{"compound": "Mg2SnSiP4", "space_group": "I-4", "method": "DFT (PBEsol)", "incompressibility [GPa]": 67}
{"compound": "AlGaSe5", "space_group": "I-4", "method": "HSE06 hybrid DFT", "incompressibility [GPa]": 20}
{"compound": "Y2Ag2TeSe3", "space_group": "Cm", "method": "DFT (PBEsol)", "incompressibility [GPa]": 55}
{"compound": "CSi2", "space_group": "C2/m", "method": "DFT (PBEsol)", "incompressibility [GPa]": 134}
{"compound": "Pt5Al", "space_group": "P-62m", "method": "DFT (PBEsol)", "incompressibility [GPa]": 259}
{"compound": "RbNaAuBi", "space_group": "Ama2", "method": "DFT (PBEsol)", "incompressibility [GPa]": 18}
{"compound": "CaHfAu2", "space_group": "P4/mmm", "method": "PET-OMat-S (machine-learned potential)", "incompressibility [GPa]": 73}
{"compound": "HfTiN2", "space_group": "I41/amd", "method": "SevenNet-0 (machine-learned potential)", "incompressibility [GPa]": 292}
{"compound": "YInCu2O4", "space_group": "R-3m", "system": "1 + 1 superlattice", "method": "PET-OMat-S (machine-learned potential)", "incompressibility [GPa]": 118}
{"compound": "W2RuPt", "space_group": "Cmmm", "method": "DFT (PBEsol)", "incompressibility [GPa]": 331}
{"compound": "Zn4S2SeTe", "space_group": "R3m", "method": "DFT (PBEsol)", "incompressibility [GPa]": 65}
{"compound": "VW2S4", "space_group": "C2/m", "method": "DFT (PBEsol)", "incompressibility [GPa]": 123}
{"compound": "InGaAlN3", "space_group": "P63mc", "method": "PET-MAD-S 1.6 (machine-learned potential)", "incompressibility [GPa]": 178}
{"compound": "Ti5Pt", "space_group": "Cmmm", "method": "r2SCAN meta-GGA", "incompressibility [GPa]": 140}
{"compound": "CoPt7", "space_group": "Fm-3m", "method": "SOGGA", "incompressibility [GPa]": 290}
{"compound": "MgPb4Te2S2Se", "space_group": "C2/m", "method": "PET-OMAD-S (machine-learned potential)", "incompressibility [GPa]": 48}
{"compound": "Cd2Hg3STe4", "space_group": "Cm", "method": "Stillinger-Weber (force field)", "incompressibility [GPa]": 47}
{"compound": "Be2CdZnSe4", "space_group": "P3m1", "method": "MACE-MPA-0 (machine-learned potential)", "incompressibility [GPa]": 63}
{"compound": "NaSrP", "space_group": "F-43m", "method": "DFT (PBEsol)", "incompressibility [GPa]": 35}
{"compound": "Hf2CO", "space_group": "P4/mmm", "method": "MACE-MPA-0 (machine-learned potential)", "incompressibility [GPa]": 254}
{"compound": "Ca6HfSe8", "space_group": "Fm-3m", "method": "MACE-MPA-0 (machine-learned potential)", "incompressibility [GPa]": 42}
{"compound": "In5Ga2N7", "space_group": "R3m", "method": "PET-OMAD-S (machine-learned potential)", "incompressibility [GPa]": 139}
{"compound": "LaAuZnGa2", "space_group": "I-4m2", "method": "PET-OMat-S (machine-learned potential)", "incompressibility [GPa]": 78}
{"compound": "Cs2Li4BiSb", "space_group": "Pmm2", "method": "MACE-MPA-0 (machine-learned potential)", "incompressibility [GPa]": 17}